Task: estimate the MACE-MPA-0 (machine-learned potential) result for CrNiPd6 (space group P4/mmm) (remark: not the ground state).
Answer: atomic volume 14.7 Å³ per atom

Task: estimate the DFT (PBEsol) result for CdSr₂RhO₅ (space group #71).
Answer: DOS near EF (about ±0.2 eV) 0.317 states/eV per atom

Q: What does DFT (r2SCAN) give for Ca₄NiSe₆ (space group #167) (remark: doubtful: the gap is so narrow that the bands may be inverted)?
A: The CBM effective mass is 0.23 m₀.

Q: What does MACE-MPA-0 (machine-learned potential) give for W₂Si₃C₅ (space group #44)?
A: The ΔHf is 0.19 eV atom⁻¹.

Q: What does DFT (r2SCAN) give for InGa₆As₅Bi₂ (space group #44) (+2.25% biaxial strain in the (001) plane, other dimensions held)?
A: The mean nearest-neighbour distance is 2.579 Å, the minimum first-shell coordination distance d_min of As is 2.528 Å and the largest As–ligand distance in the first coordination shell is 2.661 Å.

Task: estimate the PBEsol+DMFT result for HfNbSi₂C₄ (space group #156).
Answer: computed energy gap 0.00 eV

Task: estimate the GLLB-SC result for MgCdSeTe (space group #160) (+2% biaxial strain in the (10-10) plane).
Answer: computed energy gap 1.93 eV

Q: What does GFN1-xTB (tight binding) give for SiSn (space group #186) (+3% biaxial strain in the (0001) plane, other dimensions held)?
A: The strain energy Es is 21.07 meV per atom and the mean biaxial stress (tension positive) is 3.860 GPa.

Task: estimate the HSE06+D3(BJ) result for UO₂Cl₂ (space group #166).
Answer: computed energy gap 3.98 eV

Task: estimate the PET-OMAD-S (machine-learned potential) result for B2 PdAl (space group Pm-3m).
Answer: polycrystalline longitudinal sound velocity 5.344 km s⁻¹, polycrystalline shear wave velocity 2.605 km s⁻¹ and elastic Debye temperature θD 360.8 K

Q: What does PET-OMAD-S (machine-learned potential) give for Cd4HgSeTe4 (space group I4mm)?
A: The ΔHf is -0.24 eV atom⁻¹.

Q: What does DFT (r2SCAN) give for Pd₄In₃Sn₂ (space group #12)?
A: The DOS near EF (about ±0.2 eV) is 0.337 states/eV per atom.